DFT results

1. SrMg2 (space group P63/mmc), neutral Mg vacancy (site 1 of 2), 36-atom cell: DFT (PBE) electronic density of states near the Fermi level (within about 0.4 eV) 0.698 states/eV per atom
2. ReFeTh2B8 (space group Amm2): DFT (PBEsol) calculated band-gap energy 0.00 eV
3. InY3N4 (space group R-3m), tin atom occupying an yttrium lattice site (Sn_Y) (site 1 of 2), 1 in 12: DFT (LDA) (remark: doubtful: it includes the strain energy of another functional's geometry) substitution energy E_sub 4.61 eV
4. ordered Sn0.125Ge0.875 (space group R3m), gallium atom occupying a germanium lattice site (Ga_Ge) (site 6 of 7), 1 in 28: DFT (r2SCAN) a 4.088 Å, lattice parameter c 40.30 Å, average distance from the dopant site to its 4 nearest neighbors 2.451 Å, relative change in mean atomic volume -0.208 %
5. CdPbTe2 (space group R-3m), antimony atom occupying a lead lattice site (Sb_Pb), 1 in 7: SevenNet-l3i5 (machine-learned potential) substitution energy E_sub 0.73 eV
6. CsCl-type FeCo: DFT (PBEsol) a 2.802 Å, ρ_calc 8.662 g/cc, mean NN distance 2.427 Å, shortest interatomic distance d_min 2.427 Å [expt.: a = 2.855 Å (CsCl type (B2)), density = 8.2 g/cm³ (wairauite)]
7. antiperovskite Li3OBr (space group Pm-3m), neutral vacant oxygen site (Va_O), 40-atom cell, from the pure elements: MACE-MPA-0+D3(BJ) (machine-learned potential) formation energy E_f 5.73 eV
8. MgPb (space group R-3m), (11-20) surface, 7.1 Å film: DFT (PBE) surface formation energy 0.43 J/m2